## VO$_{2}$ (space group Cmcm, No. 63)
optB88-vdW results
N(E) within ~0.4 eV of E$_{F}$: 0.459 states/eV per atom
spin polarization around the Fermi energy: 94.85 %
maximum spin magnetic moment on a single atom: 1.649 μ_B

## Yb$_{2}$InGe$_{2}$ (space group P4/mbm, No. 127), cadmium at the indium position ($\mathrm{Cd_{In}}$), on 1 of 6 sublattice sites
HSE results
remark: doubtful
N(E) within ~0.4 eV of E$_{F}$: 0.408 states/eV per atom

## CsAuTe2Se (space group C2/c), (100) surface, 9.7 Å film
r²SCAN results
electron affinity χ: 4.09 eV

## Mg$_{3}$Y$_{3}$Zn$_{2}$Al (10$\bar{1}$0) (space group P$\bar{6}$2m, No. 189), d$_{slab}$ = 13.1 Å
PET-OMat-S (machine-learned potential) results
surface formation energy: 1.12 J m⁻²

## Ti$_{7}$Bi (space group I4/mmm, No. 139), neutral titanium antisite on the bismuth site ($\mathrm{Ti_{Bi}}$), 32 atoms/cell
r²SCAN results
N(E) within ~0.4 eV of E$_{F}$: 1.265 states/eV per atom

## Ag$_{3}$Cu$_{7}$ (110) (space group P4mm, No. 99), d$_{slab}$ = 7.7 Å
BEEF-vdW results
remark: doubtful
N(E) within ~0.2 eV of E$_{F}$: 0.320 states/eV per atom

## MoAl5 (space group P6322), V substituting for Mo, 1 in 6
rVV10 results
N(E) within ~0.4 eV of E$_{F}$: 0.233 states/eV per atom

## Pd$_{5}$Cu$_{2}$Sb (100) (space group I4/mmm, No. 139), d$_{slab}$ = 10.1 Å
r²SCAN results
surface formation energy: 1.48 J m⁻²